When Al(CH3)2Br adsorbed on the Mo(321) surface is calculated with detailed balance with unit sticking on r²SCAN+rVV10//rev-vdW-DF2 (remark: the same calculation in rev-vdW-DF2 missed its lab check on binding energies; some starts fell apart, so it may be short-lived), the log10(kd/s⁻¹) for desorption at 200 °C is -16.0, the log10(kd/s⁻¹) for desorption at 300 °C is -10.0 and the log10(kd/s⁻¹) for desorption at 400 °C is -5.8.